r2SCAN run on InGaZnO4 in the amorphous state, O atom (bonded to 1 Ga and 3 Zn; 2.48 Å from the defect) at an O vacancy holding two H (charge 0; as two H on metals; the missing O was bonded to 3 In and 1 Ga; nearest metals Ga at 1.7 Å, In at 2.1 Å, In at 2.3 Å, In at 2.6 Å and Zn at 3.4 Å) (remark: not checked against measurements; a learned potential made the glass; with the core hole its sign may differ) finished: initial-state O 1s binding energy relative to the average for oxygen in the defect-free film = 0.22 eV, initial-state chemical shift of the O 1s XPS binding energy from the same atom's defect-free value = -0.23 eV